Simulation summary

Ba3Zn2Sb4 (C2/m) by DFT-r2SCAN -> average distance from the Sb site to its first coordination shell 2.796 Å
Hf2TaAlC4 (Pmmm, No. 47) by SevenNet-l3i5 (machine-learned potential) -> Voigt–Reuss–Hill shear modulus 147.4 GPa, Hill-averaged Young's modulus 366.5 GPa, Poisson's ratio ν_H in the Hill approximation 0.243, aggregate compressional wave velocity V_P 6.301 km/s, polycrystalline shear wave velocity 3.672 km/s, θ_D^el 535.2 K
Ba2SrAs2 (P-3m1, No. 164) by DFT-HSE06 -> lowest optical-branch frequency at the BZ center (negative for an imaginary mode) 71.72 cm^-1
AgAl3As2Se2 (P-4m2, No. 115) by r2SCAN0 -> calculated band-gap energy 3.02 eV
CuAg4In3 (P-6m2), on the lattice of AuAg4In3 by HSEsol (remark: doubtful) -> density of states within about 0.2 eV of the Fermi energy 0.301 states/eV per atom
LaNiGa3 (I4mm) by LAK -> density of states within about 0.2 eV of the Fermi energy 0.470 states/eV per atom
SrNiSiGe2 (Fmm2, No. 42) by DFT (LDA) -> density of states within about 0.4 eV of the Fermi energy 0.348 states/eV per atom
ZrPdGa (Cm, No. 8) by HISS -> calculated band-gap energy 0.00 eV
Hf3Zn2In (P4/mmm, No. 123), -0.5% uniaxial strain along [001] by optB88-vdW -> calculated band-gap energy 0.00 eV
Zn4S3O (P-43m, No. 215) by PET-OMAD-S (machine-learned potential) -> volume 17.1 Å³ per atom
Na2MgH4 (I4/mmm, No. 139) by DFT-PBEsol (remark: doubtful) -> electron effective mass 0.57 mₑ
ordered Mg0.5Cd0.5SiSb1.5P0.5 (P1, No. 1) by DFT-r2SCAN -> hole eff. mass (directional harmonic avg.) 0.202 mₑ, largest normal-mode wavenumber at the simulation cell's Brillouin-zone center 430.1 cm^-1, ΔE_mix vs. I-4 MgCdSi2P4 and I-4 MgCdSi2Sb4 23.94 meV/atom